formula & symmetry & method & result & lab value \\
\hline
BaMg3Ge2 & C2/m & DFT (r2SCAN) & Drude plasma frequency 2.37 eV; √⟨v_F²⟩ 4.09 ×10⁵ m/s; figure of merit ρ$_{0λ}$ 38.8 ×10⁻¹⁶ Ω m²; lowest plasma frequency ω$_p$ 1.34 eV; maximum plasma frequency 2.75 eV; resistivity–mean free path product along the best axis 29.5 ×10⁻¹⁶ Ω m² & - \\
Sr2EuNbO6 & P21/c & DFT (r2SCAN) & calculated electronic band gap 0.57 eV & - \\
RbScGeSe3 & P21/m & r2SCAN+rVV10 & minimum Ge–Se interatomic distance 2.44 Å; minimum Sc–Se interatomic distance 2.66 Å; minimum Rb–Se interatomic distance 3.40 Å & - \\
Li$_2$AuVO$_2$ & P-3m1, No. 164 & DFT (r2SCAN) & mean atoms-in-molecules (AIM) basin volume for Li 3.1 Å^3; mean atoms-in-molecules (AIM) basin volume for Au 26.9 Å^3; mean atoms-in-molecules (AIM) basin volume for V 7.8 Å^3; mean atoms-in-molecules (AIM) basin volume for O 12.6 Å^3 & - \\
RbPu$_2$SbS$_8$ & Cm, No. 8 & r2SCAN+rVV10 & plutonium site moment 4.04 μB & - \\
CaAg$_{11}$Al & C2/m, No. 12 & DFT (r2SCAN) & ε$_1$ at 633 nm -18; imaginary dielectric function ε$_2$(633 nm) 8.4 & - \\
K$_4$CaPu$_3$O$_{12}$ & Im-3m, No. 229 & DFT (r2SCAN) & valence-band effective DOS at 300 K 3.4e+19 per cm³; splitting between the top valence band and the next same-spin band 0.26 eV; magnitude of the VBM offset between spin channels 1.37 eV & - \\
Rb$_2$KHoF$_6$ & P2$_1$/c, No. 14 & DFT (r2SCAN) & mean atoms-in-molecules (AIM) basin volume for Rb 27.1 Å^3; mean atoms-in-molecules (AIM) basin volume for K 19.1 Å^3; mean atoms-in-molecules (AIM) basin volume for Ho 12.9 Å^3; mean atoms-in-molecules (AIM) basin volume for F 18.2 Å^3 & - \\
Mg$_2$Co$_3$Ge & R-3m, No. 166 & DFT (r2SCAN) & minimum Co–Ge interatomic distance 2.44 Å; minimum Mg–Co interatomic distance 2.85 Å & - \\
fluorite CaF$_2$ & - & DFT (r2SCAN) & hydrostatic pressure coefficient of the energy gap 67.0 meV/GPa; calculated band-gap deformation potential dE_g/d ln V -6.01 eV; calculated dE_g^dir/d ln V -6.19 eV; bulk modulus B 89.7 GPa & bulk modulus 88 GPa (cubic, polycrystal, 293 K) \\
KNaPbCl$_6$ & P-31c, No. 163 & r2SCAN+rVV10 & average Bader charge of K 0.88 e; average Bader charge of Na 0.88 e; average Bader charge of Pb 1.78 e; average Bader charge of Cl -0.59 e & - \\
Ag$_2$Au$_3$Ga$_2$ & C2/m, No. 12 & DFT (r2SCAN) & bare Drude plasma energy 6.52 eV; minimum unscreened ħω_p over polarizations 6.01 eV; energy of the lowest-lying plasmon 11.12 eV; Q$_{LSP}$ (−ε′/ε″) at 633 nm 1.0; percentage of solar radiation absorbed by an opaque slab 25 %; daylight transmittance of a 10 nm film 23 % & - \\